crystal	symmetry	case	functional	remark	substitution energy E_sub [eV]
PbO2	Pnma	Na substituting for Pb, 1 in 8	r2SCAN+SOC	doubtful: it includes the strain energy of another functional's geometry	4.30
CrB-type BNi	-	point defect Sn_Ni, sublattice concentration 1/12	LDA	doubtful: it includes the strain energy of another functional's geometry	5.48
orthorhombic InS	-	point defect Pt_In, sublattice concentration 1/16	MACE-MPA-0 (machine-learned potential)	doubtful: it relaxed to a cell whose proportions differ from the given one's by over 8%	1.39
tetragonal ordered ScRu2Ga0.5Al0.5	#123	point defect Sn_Ga, sublattice concentration 1/4	r²SCAN	-	-0.05
Th2S2SeH2	-	As substituting for Se in a sheet, 1 in 4	HSE06	doubtful: it includes the strain energy of another functional's geometry	2.77
triclinic ordered MoS0.5Se0.75Te0.75	#1	point defect I_Te (site 2 of 3), sublattice concentration 1/6	optB88-vdW	doubtful: it includes the strain energy of another functional's geometry	0.69
tetragonal ordered Sn0.5Ge0.5	#115	point defect P_Ge (next to 2 Ge and 2 Sn), sublattice concentration 1/16	r2SCAN+rVV10+SOC	doubtful: it includes the strain energy of another functional's geometry	0.32
monoclinic InNbO4	-	point defect Na_In, sublattice concentration 1/4	vdW-DF-cx	doubtful: it includes the strain energy of another functional's geometry	3.65